ZrCoH3 [Cmcm]; DFT-PBEsol; formation energy -0.51 eV/atom
orthorhombic Fe6Co5Pd [Pmmm, No. 47]; DFT-PBEsol; formation energy 0.02 eV/atom